At the PET-OMat-S (machine-learned potential) level, the Fe-Ag compound Fe3Ag in Pm-3m shows a lowest optical phonon at the zone centre (negative if imaginary) of 123.1 cm⁻¹.

According to SevenNet-0 (machine-learned potential), the Mn-Co-Ni compound Mn2Co3Ni3 in P4mm has a lowest optical phonon at the zone centre (negative if imaginary) of 104.0 cm⁻¹.

According to DFT (PBE), InAs in P63mc (on the lattice of InSb) has a lowest optical phonon at the zone centre (negative if imaginary) of 46.85 cm⁻¹.

According to DFT (PBEsol), Ge5Si in Imm2 has a lowest optical phonon at the zone centre (negative if imaginary) of 75.48 cm⁻¹.

According to MACE-MPA-0 (machine-learned potential), Pb2TiRuO6 in P4/mmm has a lowest optical phonon at the zone centre (negative if imaginary) of -100.8 cm⁻¹.

At the MACE-MPA-0 (machine-learned potential) level, Th2PO2I in P4mm shows a lowest optical phonon at the zone centre (negative if imaginary) of 55.21 cm⁻¹.

According to MACE-MPA-0 (machine-learned potential), Cr2NF in R-3m has a lowest optical phonon at the zone centre (negative if imaginary) of -124.7 cm⁻¹.

At the r2SCAN meta-GGA level, CaCuP (calcium copper phosphide) in P63/mmc (+3% [0001] uniaxial strain, lateral dimensions fixed) shows a lowest optical phonon at the zone centre (negative if imaginary) of 93.59 cm⁻¹.